Calculations on the etch step (*O)2SiCl2 + HCl(g) → (*O)SiCl3 + *OH (HCl breaking the Si-O back bond; once the site has reacted with 1 HCl) on SiO$_2$ (amorphous, OH surface density 4.1/nm²) (Si site with initial bond lengths Si-O 1.60, 1.61 Å and Si-Cl 2.03, 2.04 Å, breaking the 1.61 Å bond, 1.45 nm² cell) with r2SCAN+rVV10 (remark: one patch of a glass that a learned potential made; one site of one small amorphous model; the surface is metastable, as it has a lower form) yield a ZPE correction to E$_a$ (adsorbed state → TS) of -0.02 eV, a ΔE$_{ZPE}$ of the transition state vs. separated reactants of 0.03 eV, a ΔZPE_ads (before reaction) of 0.05 eV and a ZPE correction to ΔE$_{rxn}$ (product relative to separated reactants) of 0.12 eV.
With r2SCAN+rVV10, we obtain for the etch step (*Si)2(*SiH)SiH + HF(g) → (*Si)(*SiH)SiHF + *SiH (HF breaking the Si-Si back bond) on dimer-reconstructed Si(100)-(2×1) surface with each dimer atom capped by one H (surface area of 1.18 nm² per cell) a ΔZPE of activation from the adsorbed state of -0.13 eV, a ZPVE correction to the saddle-point energy relative to isolated reactants of -0.08 eV, a zero-point vibrational energy correction to the adsorption energy before reaction of 0.05 eV and a ZPVE correction to ΔE$_{rxn}$ (product relative to separated reactants) of 0.03 eV.
Calculations on the reaction SiCl4(g) → SiCl3* + Cl* (dissociative adsorption) at the two atoms of one dimer (bare Ge and bare Ge) on 2×1-reconstructed Si(001), otherwise H-terminated (A = 2.36 nm² per surface cell) with r2SCAN+rVV10 yield a zero-point vibrational energy (ZPVE) correction to the barrier height, measured from the adsorbed state of -0.01 eV, a ΔE$_{ZPE}$ of the TS with respect to the separated reactants of 0.00 eV, a ΔE$_{ZPE}$ of adsorption, prior to reaction of 0.01 eV and a ZPE(product) − ZPE(separated reactants) of 0.02 eV.
With r2SCAN+rVV10, we obtain for the reaction SiH3(g) + Cl* → SiH3Cl(g) (abstraction by a radical) at a surface Ge atom on Ge(111)-Cl surface (A = 1.25 nm² per surface cell) a zero-point vibrational energy (ZPVE) correction to the barrier height, measured from the adsorbed state of -0.01 eV, a ΔE$_{ZPE}$ of the TS with respect to the separated reactants of 0.01 eV, a ΔE$_{ZPE}$ of adsorption, prior to reaction of 0.03 eV and a ΔZPE of reaction (separated reactants → separated products) of 0.10 eV.